Computed values

* Ti₂SnO₄ (space group Imm2, #44): r²SCAN+U+rVV10 total magnetic moment per atom 0.00 Bohr magnetons per atom
* FeNiIr₂ (space group I-4m2, #119): r²SCAN formation energy -0.07 eV/atom
* HgBe₄Se₅ (space group P3, #143): r²SCAN+rVV10 V/N 19.2 Å^3/atom
* Zr₂Nb₆Mn₉Be₂ (space group P-6m2, #187), non-spin-polarized: r²SCAN formation energy 0.08 eV/atom
* K₅Ag₆TbCu₂F₃₂ (space group C2, #5): HSE (remark: 4f levels left out) theoretical electronic band gap 3.71 eV
* Hf₂Ta₄W₇ (space group R-3m, #166): BEEF-vdW total magnetic moment per atom 0.00 Bohr magnetons per atom
* Ba₂Zn₃Se₅ (space group Pca2₁, #29): r²SCAN total magnetic moment per atom 0.00 Bohr magnetons per atom
* Sc₂VTe₅ (space group C2/c, #15): r²SCAN+rVV10 formation energy -0.98 eV/atom
* tetragonal BiCoO₃: r²SCAN formation energy -1.26 eV/atom
* SiSeBr₂ (space group Pna2₁, #33): r²SCAN compression modulus 6 GPa
* PtCu₂P₂ (space group Pca2₁, #29): r²SCAN+rVV10 theoretical electronic band gap 0.00 eV
* Fe4In4Th8As3PO20 (space group P4mm): r²SCAN formation energy -2.80 eV/atom
* In₂SiTe₆ (space group Cm, #8): r²SCAN+rVV10 total magnetic moment per atom 0.00 Bohr magnetons per atom
* ErH₂(BH₄) (space group Pban, #50): r²SCAN+rVV10 (remark: 4f moments left out) total magnetic moment per atom 0.00 Bohr magnetons per atom
* MgCoC (space group P3m1, #156): r²SCAN ρ_calc 3.88 g/cm³, energy relative to the most stable decomposition products 77 meV/atom, E_coh 4.61 eV/atom, density of states at the Fermi energy 0.42 per eV per atom
* Na₂VI₄ (space group I4₁/amd, #141): r²SCAN+U+rVV10 maximum on-site magnetic moment 2.73 μB, saturation magnetization 0.00 T, energy change from FM to the most stable non-FM ordering -2 meV per magnetic atom
* FePtAl₂ (space group Fm-3m, #225): r²SCAN rigidity modulus 87 GPa, modulus of elasticity 220 GPa
* ThCuAsSe (space group P2₁/c, #14): HSEsol total magnetic moment per atom 0.00 Bohr magnetons per atom
* Be₄AlO₄N (space group P1, #1): r²SCAN total magnetic moment per atom 0.00 Bohr magnetons per atom
* W₃Se₅S₅ (001) surface (space group P1, #1): r²SCAN+rVV10 surface energy γ 0.13 J m-2
* Li2Nb2Fe3CoP4 (space group P-42m): r²SCAN ρ_calc 5.83 g/cm³, energy relative to the most stable decomposition products 55 meV/atom, E_coh 4.68 eV/atom, density of states at the Fermi energy 0.46 per eV per atom
* NbGe₆ (space group P-1, #2): r²SCAN V/N 20.0 Å^3/atom
* Ti₂GaGe₂ (space group P4/mbm, #127): r²SCAN formation energy -0.32 eV/atom
* V₂AuGe (space group Pmmn, #59): r²SCAN formation energy -0.28 eV/atom
* Mn₃Sn (space group Pmmn, #59): r²SCAN+rVV10 theoretical electronic band gap 0.00 eV; vs experimental value: Mn3Sn (P63/mmc): band gap = 0 eV (a metal, no gap)
* In₂MoO₅ (space group Immm, #71): r²SCAN+U maximum on-site magnetic moment 1.00 μB, saturation magnetization 0.00 T, abs((N_↑ − N_↓)/(N_↑ + N_↓)) at E_F 0.00 %, energy change from FM to the most stable non-FM ordering -27 meV per magnetic atom
* BeCN₂ (space group P6₃cm, #185): HSE theoretical electronic band gap 3.44 eV
* Ru₂IrO₅ (space group Pmn2₁, #31): r²SCAN theoretical electronic band gap 0.00 eV
* V2CrAl (space group F-43m): r²SCAN formation energy -0.16 eV/atom
* Co₃Ni₄ (space group I4/mmm, #139): r²SCAN compression modulus 222 GPa
* CrF₃ (space group R-3c, #167): r²SCAN+U V/N 12.9 Å^3/atom
* Li₂BaTe₂ (space group P-3m1, #164): r²SCAN+rVV10 theoretical electronic band gap 2.47 eV